First-principles data

AcRbSe<sub>2</sub> in P6<sub>3</sub>/mmc, same cell size and shape as RbAcTe<sub>2</sub>
functional: DFT-HSE06
calculated energy gap: 2.97 eV

CuScSe<sub>2</sub> in R-3m
functional: HISS
calculated energy gap: 2.44 eV

As<sub>3</sub>BeCdSbSn<sub>2</sub> in Cm, -1.2% (001) biaxial strain
functional: DFT-HSE06
remark: doubtful: the gap is so narrow that the bands may be crossed or inverted
calculated energy gap: 0.14 eV

Al<sub>5</sub>As<sub>4</sub>N in Imm2, same cell size and shape as Ga<sub>5</sub>NAs<sub>4</sub>
functional: DFT-HSE06
calculated energy gap: 0.56 eV

Cd<sub>4</sub>Hg<sub>2</sub>S<sub>3</sub>Se<sub>2</sub>Te in C2, under 4 GPa
functional: DSH+SOC
calculated energy gap: 1.36 eV

AgAlS<sub>2</sub> in P4<sub>2</sub>/m, same cell size and shape as AgAlSe<sub>2</sub>
functional: DFT-HSE06
calculated energy gap: 4.12 eV
expt.: unstrained AgAlS2 (chalcopyrite, I-42d): band gap 3.13 eV

ordered Sr<sub>0.5</sub>Ca<sub>0.5</sub>S in R-3m
functional: DD-RSH-CAM
calculated energy gap: 4.03 eV

Al<sub>3</sub>NiPt<sub>4</sub> in I4/mmm
functional: DFT-HSE06
calculated energy gap: 0.00 eV